First-principles data

amorphous MoO₃ with 4.1 OH/nm² (model of the native oxide on Mo), reaction O-H* + Ru(tmm)(CO)3 → O-Ru(CO)3(tmm·H)* (Ru(tmm)(CO)3 = tricarbonyl(trimethylenemethane)ruthenium) at a full inhibitor layer of ethanol (bound by EtOH + OH* → C2H5O* + H2O; 3.4 per nm²), less one molecule per cell,, lateral cell area 1.46 nm², under 10 Pa of gas by transition-state theory on optB88-vdW//r²SCAN+rVV10 (remark: not checked against measurements; a higher saddle may lie on the way; a structure isn't fully relaxed; from a constrained structure, not a true saddle; one patch of a glass that a learned potential made; the product can fall back, so it assumes a further step that takes 1 s; with estimated vibrations) -> log10 of the net rate per site in s⁻¹, ignoring competing reactions (150 °C) 1.8, log10 of the net rate per site in s⁻¹, ignoring competing reactions (250 °C) -0.6, log10 of the net rate per site in s⁻¹, ignoring competing reactions (350 °C) -2.7
bare Mo(110) surface, reaction MoF6 → MoF4* + F* + F* at a full inhibitor layer of pyridine (bound by pyridine → C5H4N* + ½ H2; 4.6 per nm²), less one molecule per cell,, lateral cell area 1.54 nm², under 10 Pa of gas by transition-state theory on optB88-vdW//r²SCAN+rVV10 (remark: not checked against measurements; an unconfirmed saddle; the inhibitors move aside, over an unknown barrier; the product can fall back, so it assumes a further step that takes 1 s; with estimated vibrations) -> log10 of the net rate per site in s⁻¹, ignoring competing reactions (250 °C) 4.2, log10 of the net rate per site in s⁻¹, ignoring competing reactions (400 °C) 4.1, log10 of the net rate per site in s⁻¹, ignoring competing reactions (550 °C) 4.0
bare Cu(111) surface, reaction [C4H7O2]* + Hf(NMe2)4 → NMe2* + [C4H7O2]Hf(NMe2)3* (Hf(NMe2)4 = tetrakis(dimethylamido)hafnium) at a full inhibitor layer of butanoic acid (bound by nPrCOOH → C4H7O2* + ½ H2; 6.1 per nm²), lateral cell area 1.48 nm², under 10 Pa of gas by transition-state theory on optB88-vdW//r²SCAN+rVV10 (remark: not checked against measurements; a surface atom is drawn up, over an unknown barrier; from a constrained structure, not a true saddle; the final products' energy is unknown; with estimated vibrations) -> log10 of the net rate per site in s⁻¹, ignoring competing reactions (150 °C) -39.4, log10 of the net rate per site in s⁻¹, ignoring competing reactions (250 °C) -32.9, log10 of the net rate per site in s⁻¹, ignoring competing reactions (350 °C) -28.5
a-Si₃N₄ surface bearing 4.3 NH₂ groups and 4.3 NH groups per nm², reaction N-[C6H12BO2]* + Hf(NMe2)4 → N-Hf(NMe2)3* + [C6H12BO2]NMe2 (Hf(NMe2)4 = tetrakis(dimethylamido)hafnium) at a full inhibitor layer of pinacolborane (bound by HBpin + H* → BC6H12O2* + H2; 1.7 per nm²), less one molecule per cell,, lateral cell area 1.16 nm², under 10 Pa of gas by transition-state theory on r²SCAN+rVV10 (remark: not checked against measurements; crowded by its periodic images; its edge-sharing tetrahedra may be unusually reactive; one patch of a glass that a learned potential made; the slab has a lower form; with estimated vibrations) -> log10 of the net rate per site in s⁻¹, ignoring competing reactions (150 °C) -21.8, log10 of the net rate per site in s⁻¹, ignoring competing reactions (250 °C) -19.1, log10 of the net rate per site in s⁻¹, ignoring competing reactions (350 °C) -17.3
OH-terminated amorphous Al₂O₃ (7.2 OH nm⁻²), reaction O-H* + MoCl5 → O-MoCl4* + HCl at a full inhibitor layer of FC6H4NH2 (bound by FC6H4NH2 + OH* → C6H5NF* + H2O; 3.6 per nm²), less one molecule per cell,, lateral cell area 1.11 nm², under 10 Pa of gas by transition-state theory on rev-vdW-DF2//r²SCAN+rVV10 (remark: not checked against measurements; one patch of a glass that a learned potential made; other bonds change too; the slab has a lower form; with estimated vibrations) -> log10 of the net rate per site in s⁻¹, ignoring competing reactions (250 °C) 1.6, log10 of the net rate per site in s⁻¹, ignoring competing reactions (400 °C) 1.0, log10 of the net rate per site in s⁻¹, ignoring competing reactions (550 °C) 0.7
clean TiN(100), reaction Mo(CO)6 → Mo(CO)5* + CO* at a full inhibitor layer of pyridine (bound by pyridine → C5H4N* + ½ H2; 4.5 per nm²), lateral cell area 1.78 nm², under 10 Pa of gas by transition-state theory on rev-vdW-DF2//r²SCAN+rVV10 (remark: not checked against measurements; from a constrained structure, not a true saddle; its electronic state is in doubt; the final products' energy is unknown; the inhibitors move aside, over an unknown barrier; with estimated vibrations) -> log10 of the net rate per site in s⁻¹, ignoring competing reactions (150 °C) -51.7, log10 of the net rate per site in s⁻¹, ignoring competing reactions (250 °C) -42.2, log10 of the net rate per site in s⁻¹, ignoring competing reactions (350 °C) -35.7
methylated amorphous SiO2 (a model of SiOCH), with 2.8 Si-CH3 and 1.4 OH per nm², carrying the product of O-H* + Mo(PhEt)2 → O-Mo(PhEt)(PhEt·H)*, reaction Mo(PhEt)(PhEt·H)* + H2 → MoH(PhEt)* + PhEt·H2, lateral cell area 1.45 nm², under 10 Pa of gas by transition-state theory on r²SCAN+rVV10 (remark: not checked against measurements; a lower path may exist; one patch of a glass that a learned potential made; the precursor's own reaction is doubtful; the slab may have a lower form) -> log10 of the net rate per site in s⁻¹, ignoring competing reactions (150 °C) -7.8, log10 of the net rate per site in s⁻¹, ignoring competing reactions (250 °C) -5.8, log10 of the net rate per site in s⁻¹, ignoring competing reactions (350 °C) -4.5, log10 of the net rate per site in s⁻¹, ignoring competing reactions (450 °C) -3.6
OH-terminated amorphous HfO₂ (6.7 OH nm⁻²), reaction [C4H7O2]* + Hf(NMe2)4 → NMe2* + [C4H7O2]Hf(NMe2)3* (Hf(NMe2)4 = tetrakis(dimethylamido)hafnium) at a full inhibitor layer of butanoic acid (bound by nPrCOOH + OH* → C4H7O2* + H2O; 5.0 per nm²), less one molecule per cell,, lateral cell area 1.19 nm², under 10 Pa of gas by transition-state theory on HSE06-D3(BJ)//r²SCAN+rVV10 (remark: not checked against measurements; a higher saddle may lie on the way; from a constrained structure, not a true saddle; one patch of a glass that a learned potential made; the product can fall back, so it assumes a further step that takes 1 s; with estimated vibrations) -> log10 of the net rate per site in s⁻¹, ignoring competing reactions (150 °C) -46.7, log10 of the net rate per site in s⁻¹, ignoring competing reactions (250 °C) -41.7, log10 of the net rate per site in s⁻¹, ignoring competing reactions (350 °C) -38.4
amorphous WO3 with 4.1 OH per nm² (a model of tungsten's native oxide), carrying the product of O-H* + MoOCl4 → O-MoOCl3* + HCl, reaction MoOCl3* + H2 → MoHOCl2* + HCl, 1.46 nm² cell, gas at 10 Pa by transition-state theory on ωB97M-V//r²SCAN+rVV10 (remark: not checked against measurements; one patch of a glass that a learned potential made; the precursor's own reaction is doubtful; the reference surface relaxed to a lower form) -> log10 of the net rate per site in s⁻¹, ignoring competing reactions (150 °C) -11.9, log10 of the net rate per site in s⁻¹, ignoring competing reactions (250 °C) -9.2, log10 of the net rate per site in s⁻¹, ignoring competing reactions (350 °C) -7.3, log10 of the net rate per site in s⁻¹, ignoring competing reactions (450 °C) -6.0
bare TiSi₂ (C54) (001), reaction Hf(NMe2)4 → C8H23HfN4* + H* (by C-H scission; Hf(NMe2)4 = tetrakis(dimethylamido)hafnium) at a full inhibitor layer of aniline (bound by aniline → C6H6N* + H*; 4.5 per nm²), lateral cell area 1.57 nm², under 10 Pa of gas by transition-state theory on rev-vdW-DF2//r²SCAN+rVV10 (remark: not checked against measurements; a higher saddle may lie on the way; assumes that the H is carried off; the inhibitors move aside, over an unknown barrier; the slab has a lower form; with estimated vibrations) -> log10 of the net rate per site in s⁻¹, ignoring competing reactions (150 °C) -34.2, log10 of the net rate per site in s⁻¹, ignoring competing reactions (250 °C) -29.0, log10 of the net rate per site in s⁻¹, ignoring competing reactions (350 °C) -25.5
bare Ru(0001) surface, reaction Ru(EtCp)2 → C14H17Ru* + H* (by C-H scission; Ru(EtCp)2 = bis(ethylcyclopentadienyl)ruthenium) at a full inhibitor layer of phenylphosphonic acid (bound by PhPO3H2 → PC6H6O3* + ½ H2; 1.9 per nm²), lateral cell area 1.57 nm², under 10 Pa of gas by transition-state theory on r²SCAN+rVV10 (remark: not checked against measurements; assumes that the H is carried off; with estimated vibrations) -> log10 of the net rate per site in s⁻¹, ignoring competing reactions (150 °C) -9.1, log10 of the net rate per site in s⁻¹, ignoring competing reactions (250 °C) -7.6, log10 of the net rate per site in s⁻¹, ignoring competing reactions (350 °C) -6.6
wurtzite CoO(0001) with 5.7 bridging OH per nm² (a model of cobalt's native oxide), reaction Ru(tmm)(CO)3 → C7H5O3Ru* + H* (by C-H scission, and then H2O leaves to the gas; Ru(tmm)(CO)3 = tricarbonyl(trimethylenemethane)ruthenium) at a full inhibitor layer of butylphosphonic acid (bound by BuPO3H2 → PC4H10O3* + H*; 2.8 per nm²), 1.40 nm² cell, gas at 10 Pa by transition-state theory on optB88-vdW//r²SCAN+rVV10 (remark: not checked against measurements; from a constrained structure, not a true saddle; the highest top is that of the by-product's leaving; this method nearly closes the oxide's gap; with estimated vibrations) -> log10 of the net rate per site in s⁻¹, ignoring competing reactions (150 °C) -25.9, log10 of the net rate per site in s⁻¹, ignoring competing reactions (250 °C) -21.1, log10 of the net rate per site in s⁻¹, ignoring competing reactions (350 °C) -17.8
NH₂/OH/NH-terminated amorphous Si₂N₂O (1.7, 3.4 and 3.4 groups/nm², respectively), reaction N-H* + Ru(PhEt)(Et-chd) → N-Ru(PhEt)(Et-chd·H)* (Ru(PhEt)(Et-chd) = (1-ethyl-1,4-cyclohexadiene)(ethylbenzene)ruthenium), lateral cell area 1.18 nm², under 10 Pa of gas by transition-state theory on ωB97M-V//r²SCAN+rVV10 (remark: r2SCAN+rVV10 missed its lab check on sticking probabilities; a lower path may exist; its edge-sharing tetrahedra may be unusually reactive; one patch of a glass that a learned potential made; the product can fall back, so it assumes a further step that takes 1 s; the slab has a lower form; with estimated vibrations) -> log10 of the net rate per site in s⁻¹, ignoring competing reactions (150 °C) -19.5, log10 of the net rate per site in s⁻¹, ignoring competing reactions (250 °C) -18.9, log10 of the net rate per site in s⁻¹, ignoring competing reactions (350 °C) -18.5, log10 of the net rate per site in s⁻¹, ignoring competing reactions (450 °C) -18.1
bare W(110), reaction Hf(NEtMe)4 → C12H31HfN4* + H* (by C-H scission; Hf(NEtMe)4 = tetrakis(ethylmethylamido)hafnium) at a full inhibitor layer of butanethiol (bound by BuSH → C4H9S* + ½ H2; 6.1 per nm²), 1.48 nm² cell, gas at 10 Pa by transition-state theory on rev-vdW-DF2//r²SCAN+rVV10 (remark: not checked against measurements; from a constrained structure, not a true saddle; the final products' energy is unknown; with estimated vibrations) -> log10 of the net rate per site in s⁻¹, ignoring competing reactions (150 °C) -78.9, log10 of the net rate per site in s⁻¹, ignoring competing reactions (250 °C) -65.2, log10 of the net rate per site in s⁻¹, ignoring competing reactions (350 °C) -55.9
bare Pnma-NiSi(010) (b < a, c), reaction [C4H9S]* + MoCl5 → Cl* + [C4H9S]MoCl4 at a full inhibitor layer of butanethiol (bound by BuSH → C4H9S* + H*; 4.4 per nm²), lateral cell area 1.13 nm², under 10 Pa of gas by transition-state theory on r²SCAN+rVV10 (remark: not checked against measurements; each molecule is taken to wait as the bound ion; from a constrained structure, not a true saddle; other bonds change too; the adsorbed precursor is ionized, so this holds only at about one per cell; the products lie above the transition state; the slab has a lower form; with estimated vibrations) -> log10 of the net rate per site in s⁻¹, ignoring competing reactions (250 °C) -0.2, log10 of the net rate per site in s⁻¹, ignoring competing reactions (400 °C) 1.2, log10 of the net rate per site in s⁻¹, ignoring competing reactions (550 °C) 0.9
hydroxylated monoclinic ZrO₂(1̄11), with 4.5 bridging OH per nm², carrying the product of O-H* + MoOCl₄ → O-MoOCl₃* + HCl, reaction MoOCl3* + H2 → MoHOCl2* + HCl, lateral cell area 1.33 nm², under 10 Pa of gas by transition-state theory on HSE06-D3(BJ)//r²SCAN+rVV10 (remark: not checked against measurements) -> log10 of the net rate per site in s⁻¹, ignoring competing reactions (150 °C) -10.5, log10 of the net rate per site in s⁻¹, ignoring competing reactions (250 °C) -8.0, log10 of the net rate per site in s⁻¹, ignoring competing reactions (350 °C) -6.3, log10 of the net rate per site in s⁻¹, ignoring competing reactions (450 °C) -5.1
bare CoSi2(111), ending in a Si-Co-Si trilayer, reaction [C4H9S]* + HfCl4 → Cl* + [C4H9S]HfCl3 at a full inhibitor layer of butanethiol (bound by BuSH → C4H9S* + H*; 3.6 per nm²), 1.10 nm² cell, gas at 10 Pa by transition-state theory on r²SCAN+rVV10 (remark: not checked against measurements; from a constrained structure, not a true saddle; with estimated vibrations) -> log10 of the net rate per site in s⁻¹, ignoring competing reactions (150 °C) -4.3, log10 of the net rate per site in s⁻¹, ignoring competing reactions (250 °C) -3.1, log10 of the net rate per site in s⁻¹, ignoring competing reactions (350 °C) -2.5
OH-terminated amorphous InGaZnO₄ (6.9 OH nm⁻²), reaction Ru(tmm)(CO)3 → Ru(tmm)(CO)2* + CO (Ru(tmm)(CO)3 = tricarbonyl(trimethylenemethane)ruthenium) at a full inhibitor layer of aniline (bound by aniline + OH* → C6H6N* + H2O; 4.3 per nm²), less one molecule per cell,, lateral cell area 1.16 nm², under 10 Pa of gas by transition-state theory on optB88-vdW//r²SCAN+rVV10 (remark: not checked against measurements; a higher saddle may lie on the way; one patch of a glass that a learned potential made; the slab has a lower form; with estimated vibrations) -> log10 of the net rate per site in s⁻¹, ignoring competing reactions (150 °C) -26.1, log10 of the net rate per site in s⁻¹, ignoring competing reactions (250 °C) -21.2, log10 of the net rate per site in s⁻¹, ignoring competing reactions (350 °C) -17.9
Si(100)(2×1) saturated with one OH/H pair per dimer (all OH on one side of the row), reaction Si-H* + MoCl5 → Si-Cl* + MoHCl4 at a full inhibitor layer of (dimethylamino)trimethylsilane (bound by SiMe3(NMe2) + H* → SiC3H9* + C2H7N; 3.4 per nm²), lateral cell area 1.18 nm², under 10 Pa of gas by transition-state theory on optB88-vdW//r²SCAN+rVV10 (remark: not checked against measurements; from a constrained structure, not a true saddle; the final products' energy is unknown; with estimated vibrations) -> log10 of the net rate per site in s⁻¹, ignoring competing reactions (250 °C) -31.5, log10 of the net rate per site in s⁻¹, ignoring competing reactions (400 °C) -24.6, log10 of the net rate per site in s⁻¹, ignoring competing reactions (550 °C) -20.1
disordered RuO2 layer on Ru(0001), with 3.8 OH per nm² (a model of ruthenium's native oxide), reaction O-H* + HfCp2Cl2 → O-Hf(C5H5)2Cl* + HCl (HfCp2Cl2 = dichlorobis(cyclopentadienyl)hafnium), 1.57 nm² cell, gas at 10 Pa by transition-state theory on r²SCAN+rVV10 (remark: this method missed its lab check on sticking probabilities; a lower path may exist; includes a rearrangement of the surface; one patch of a glass that a learned potential made) -> log10 of the net rate per site in s⁻¹, ignoring competing reactions (150 °C) 4.1, log10 of the net rate per site in s⁻¹, ignoring competing reactions (250 °C) 4.1, log10 of the net rate per site in s⁻¹, ignoring competing reactions (350 °C) 4.0, log10 of the net rate per site in s⁻¹, ignoring competing reactions (450 °C) 3.9
Si₀.₅Ge₀.₅(100)-(2×1) with the dangling bond of each dimer atom saturated by one H, reaction Ge-H* + Ru(EtCp)2 → Ge-Ru(EtCp)* + EtCpH (Ru(EtCp)2 = bis(ethylcyclopentadienyl)ruthenium), lateral cell area 1.22 nm², under 10 Pa of gas by transition-state theory on rev-vdW-DF2//r²SCAN+rVV10 (remark: this method missed its lab check on sticking probabilities; one random arrangement of the alloy) -> log10 of the net rate per site in s⁻¹, ignoring competing reactions (150 °C) -15.7, log10 of the net rate per site in s⁻¹, ignoring competing reactions (250 °C) -12.3, log10 of the net rate per site in s⁻¹, ignoring competing reactions (350 °C) -10.3, log10 of the net rate per site in s⁻¹, ignoring competing reactions (450 °C) -8.9
2×1-reconstructed Ge(100) with both atoms of each dimer terminated by one H apiece, reaction Si2H6 → SiH2(SiH3)* + H*, lateral cell area 1.28 nm², under 10 Pa of gas by transition-state theory on r²SCAN+rVV10 (remark: this method missed its lab check on sticking probabilities; with estimated vibrations) -> log10 of the net rate per site in s⁻¹, ignoring competing reactions (150 °C) -17.6, log10 of the net rate per site in s⁻¹, ignoring competing reactions (250 °C) -13.9, log10 of the net rate per site in s⁻¹, ignoring competing reactions (350 °C) -11.4, log10 of the net rate per site in s⁻¹, ignoring competing reactions (450 °C) -9.8
bare Co(0001) surface, reaction Hf(NMe2)4 → Hf(NMe2)3* + NMe2* (Hf(NMe2)4 = tetrakis(dimethylamido)hafnium) at a full inhibitor layer of butanal (bound by butanal → C4H7O* + ½ H2; 6.1 per nm²), lateral cell area 1.47 nm², under 10 Pa of gas by transition-state theory on optB88-vdW//r²SCAN+rVV10 (remark: not checked against measurements; a structure isn't fully relaxed; from a constrained structure, not a true saddle; the final products' energy is unknown; with estimated vibrations) -> log10 of the net rate per site in s⁻¹, ignoring competing reactions (150 °C) -69.0, log10 of the net rate per site in s⁻¹, ignoring competing reactions (250 °C) -56.9, log10 of the net rate per site in s⁻¹, ignoring competing reactions (350 °C) -48.6
hydroxylated hexagonal La₂O₃(0001) (10.0 OH/nm²), reaction Ru(dmbd)(CO)3 → Ru(dmbd)(CO)2* + CO (Ru(dmbd)(CO)3 = tricarbonyl(2,3-dimethylbutadiene)ruthenium), lateral cell area 1.20 nm², under 10 Pa of gas by transition-state theory on ωB97M-V//r²SCAN+rVV10 (remark: r2SCAN+rVV10 missed its lab check on sticking probabilities; a lower path may exist; the slab has a lower form; the surface has many forms, and lower ones may exist) -> log10 of the net rate per site in s⁻¹, ignoring competing reactions (150 °C) -10.8, log10 of the net rate per site in s⁻¹, ignoring competing reactions (250 °C) -9.0, log10 of the net rate per site in s⁻¹, ignoring competing reactions (350 °C) -7.8, log10 of the net rate per site in s⁻¹, ignoring competing reactions (450 °C) -6.9